DFT results

- Cu₂ZnSiSe₃Te (space group Cm, no. 8): hybrid DFT (HSE06) theoretical bandgap 1.38 eV
- Pu₂Ni₂Sn (space group P4/mbm, no. 127), (100) face, film 3.5 angstroms in thickness: DFT (PBEsol) (remark: not the ground state) theoretical bandgap 0.00 eV
- Sc₃GaO (space group Cmcm, no. 63), (110) face, film 12.7 angstroms in thickness: hybrid DFT (HSE06) work function φ 3.09 eV
- IrNi₅ (space group Amm2, no. 38), point defect V(Ir) (q = 0), 36 atoms/cell: DFT (PBEsol) near-Fermi-level density of states (DOS, window half-width ≈ 0.4 eV) 1.604 states/eV per atom, spin polarization near EF -47.11 %, net spin magnetization integrated over the cell 21.3 μB, largest atomic spin magnetic moment 0.769 μB
- LaBiO₃ (space group R-3, no. 148), (0001) face, film 9.9 angstroms in thickness: HSE03 theoretical bandgap 1.80 eV
- Pd9Au2Ag (space group P4/mmm), In substituting for Au, 12.5% In: DFT (r2SCAN) cell parameter a 3.964 Å, unit cell dimension c 11.86 Å, mean dopant-site bond length (CN = 12) 2.801 Å, ΔV/V (per-atom volumes) 0.159 %
- V₃SnO₈ (space group P1, no. 1), point defect Ga(V) (site 3 of 3), substitution level 1/9: SOGGA theoretical E_LUMO − E_HOMO 0.035 eV
- Zr₂ZnSi (space group Amm2, no. 38), point defect V(Si) (q = 0), 28-atom cell, chemical potentials of the pure elements: DFT (PBEsol) E_f 3.83 eV
- Pt₃Au (space group Pm-3m, no. 221): EAM (force field) cell volume per atom 16.1 Å³ per atom
- NpAl3 (space group Pm-3m), neutral Al vacancy, 32-atom cell, Al-rich: vdW-DF2 (remark: doubtful: it includes the strain energy of another functional's geometry) E_f 1.90 eV
- MoRh₂ (space group Pnma, no. 62), (001) face, film 16.4 angstroms in thickness: hybrid DFT (HSE06) near-Fermi-level density of states (DOS, window half-width ≈ 0.2 eV) 0.476 states/eV per atom
- Ba₂MnAs₂O₈ (space group P-1, no. 2), point defect V(O) (q = 0) (site 2 of 4), 26 atoms/cell: DFT (PBEsol) net spin magnetization integrated over the cell 10 μB, largest atomic spin magnetic moment 4.134 μB
- Ni2Zr2Ge3 (space group P21/m), Au substituting for Ni, 1 in 8: hybrid DFT (HSE06) near-Fermi-level density of states (DOS, window half-width ≈ 0.4 eV) 0.307 states/eV per atom
- Rb₂K₄SbBi (space group P-6m2, no. 187): DFT (LDA) E_form -0.48 eV per atom
- FePt₄Pd, (101)-cut slab, ≈11-Å-thick layer: DFT (PBEsol) work function φ 5.20 eV
- TiV5Mn4 (space group P4/mmm), (110) surface, 8.1 Å film: hybrid DFT (HSE06) (remark: doubtful: it includes the strain energy of another functional's geometry) surface energy γ 3.32 J m⁻²
- SnBiSbTe4, neutral Te-on-Sb antisite in a sheet, 28-atom cell: DFT (PBEsol) work function φ 4.52 eV
- TaNiGa (space group I4mm, no. 107), (110) face, film 12.1 angstroms in thickness: hybrid DFT (HSE06) theoretical bandgap 0.00 eV
- Pb₄SSeTe₂ (space group Cm, no. 8): sX-LDA theoretical Eg (direct) 0.646 eV
- RuCo₂Al₃ (space group P4/mmm, no. 123), (110) face, film 4.1 angstroms in thickness: DFT (PBEsol) (remark: doubtful) largest atomic spin magnetic moment 0.645 μB
- Ti₂MnTe₆ (space group C2/m, no. 12): DFT (LDA) near-Fermi-level density of states (DOS, window half-width ≈ 0.2 eV) 0.500 states/eV per atom, spin polarization near EF 32.84 %, largest atomic spin magnetic moment 3.616 μB
- Cd₃Hg₂SeTe₄ (space group R3m, no. 160), point defect V(Cd) (q = 0) (next to 1 Se and 3 Te), 40-atom cell, chemical potentials of the pure elements: PET-MAD-S 1.6 (machine-learned potential) E_f 2.47 eV
- Hf3Zr2CN4 (space group I4/mmm), (110) surface, 6.8 Å film: HSE12s (remark: doubtful) work function φ 2.23 eV
- wurtzite InN (space group P63mc), Ag substituting for In, 1 in 18: mBEEF net spin magnetization integrated over the cell 2.074 μB, largest atomic spin magnetic moment 0.395 μB